DFT results

- Nb2Ta6Zr (P-3m1, trigonal): SCAN+rVV10 DOS near EF (about ±0.2 eV) 1.304 states/eV per atom
- O1-NiO2 (P-3m1, trigonal), -1.5% uniaxial strain along [0001]: optB86b-vdW (remark: doubtful: it relaxed to a cell whose proportions differ from the given one's by over 8%) orientationally averaged effective hole mass (harmonic average) 3.324 m₀, E(ε) − E(0) 0.521 meV/atom, axial stress under uniaxial loading (tensile positive) -0.619 GPa
- Co3V2Zr (P4/mmm, tetragonal): N12 (remark: doubtful: it includes the strain energy of another functional's geometry) formation energy -0.2 eV/atom
- Ag2ZnSnSTe3 (Cm), +2% biaxial strain in the (001) plane: GGA-PBEsol largest Zn–ligand distance in the first coordination shell 2.705 Å, (001) out-of-plane strain -2.734 %
- LaSmRh4Si4 (Cmmm), -1% biaxial strain in the (010) plane: CHGNet 0.3.0 (machine-learned potential) average in-plane normal stress (+ tensile, − compressive) -1.102 GPa
- CoPt3 (I4/mmm): HSE (remark: doubtful: it includes the strain energy of another functional's geometry) formation energy -0.3 eV/atom
- Ge2S2Se8Sn3 (P3m1, trigonal): HSE06+D3 average volume per atom 25 Å³/atom
- CaSe2Y (P4/mmm, tetragonal): r²SCAN bulk modulus 68 GPa
- Kr (Im-3m, cubic): B3PW91 computed energy gap 9.2 eV; vs experiment: Kr (solid, Fm-3m): band gap 11.61 eV
- orthorhombic Se2Si, +3% biaxial strain in the (001) plane, other dimensions held: rev-vdW-DF2 E(ε) − E(0) 2.900 meV/atom, average in-plane normal stress (+ tensile, − compressive) 0.603 GPa
- CoNiTi6 (P-6m2, hexagonal): r²SCAN average volume per atom 16 Å³/atom
- Ni4Ag5 (I4/mmm), on the lattice of Ni4Cu5: GGA-PBEsol elastic constant C33 581.8 GPa, elastic constant C44 213.0 GPa, VRH Poisson's ratio 0.377, polycrystalline longitudinal elastic wave velocity vl 7.071 km s⁻¹, vt (polycrystal) 3.139 km s⁻¹, Debye characteristic temperature from elastic data 476.6 K
- HfK2Li2S4 (C2/m, monoclinic): GAM (remark: doubtful) effective mass of electrons 0.61 m₀
- CaPbTe2 (P4/mmm): GGA-PBEsol effective mass of electrons 0.13 m₀
- Bi2CuFS3 (P21/m, monoclinic), +1% uniaxial strain along [010]: PBEsol+U computed energy gap 0.2 eV
- Hf5C3P2 (R-3m): PET-OMAD-S (machine-learned potential) formation energy -1.2 eV/atom
- ScSn4Ta2 (I4/mmm, tetragonal): PET-MAD-S 1.6 (machine-learned potential) average volume per atom 22 Å³/atom
- In6P3AsSb2 (P3m1), -1% uniaxial strain along [0001]: r²SCAN average volume per atom 29 Å³/atom
- Hf2InO6Rb (P4/mmm, tetragonal): MACE-MPA-0 (machine-learned potential) shear modulus (VRH average) 68.55 GPa, Hill-averaged Young's modulus 174.1 GPa, elastic constant C11 249.4 GPa, elastic constant C12 74.38 GPa, elastic constant C13 45.96 GPa, elastic constant C33 302.8 GPa
- Ag4CoCu5 (P3m1, trigonal): PET-OMat-S (machine-learned potential) (remark: without LO-TO splitting) ω_max(Γ) 244 1/cm
- BiO4Sc (Cmmm, orthorhombic): vdW-DF3-opt1 (remark: without LO-TO splitting) ω_max(Γ) 665 1/cm
- Cu2NbTi3 (P4/mmm, tetragonal): PET-MAD-S 1.6 (machine-learned potential) min. optical phonon freq. at Γ (imag. as negative) 106.9 1/cm
- Cu5Au2Al (I4/mmm), on the lattice of Cu5Zn2Al: MACE-MPA-0 (machine-learned potential) shear modulus (VRH average) 58.72 GPa, Hill-averaged Young's modulus 160.6 GPa, elastic constant C11 266.6 GPa, elastic constant C12 200.5 GPa, elastic constant C13 179.8 GPa, elastic constant C33 205.2 GPa
- Pd5TeV (P4/mmm, tetragonal), +1.5% uniaxial strain along [001]: HSE maximum spin magnetic moment on a single atom 1.938 μ_B
- SSe3Ti2, free-standing 2D crystal, on the lattice of Sn2SSe3: GGA-PBEsol (remark: doubtful: the cells may differ in a second way, such as a distortion that only some of them made, so their differences needn't come from the stated change) CBM depth below vacuum 5.4 eV
- Cs4CuRbSb2 (R-3m, rhombohedral), -1% uniaxial strain along [1-100]: HSE computed Eg^dir 1.518 eV, E(ε) − E(0) 0.138 meV/atom, axial stress under uniaxial loading (tensile positive) -0.111 GPa
- Bi4Br2CaO6 (I4/mmm, tetragonal): BEEF-vdW formation energy -1.5 eV/atom
- Al3CoHf3Pt2 (P-62m, hexagonal): HSE formation energy -0.9 eV/atom
- CdMgSeTe (R3m, rhombohedral), +2% biaxial strain in the (10-10) plane: r²SCAN average volume per atom 31 Å³/atom
- CSe2 (P42/mnm, tetragonal), started as P41212: r2SCAN+D3(BJ) formation energy 0.7 eV/atom
- Ni2Al3 (I4/mmm), -1.2% uniaxial strain along [100]: r²SCAN DOS near EF (about ±0.2 eV) 0.248 states/eV per atom, E(ε) − E(0) 0.398 meV/atom, axial stress under uniaxial loading (tensile positive) -0.761 GPa
- BaBiHZn (P3m1, trigonal), on the lattice of SrZnBiH: HSEsol computed Eg^dir 1.412 eV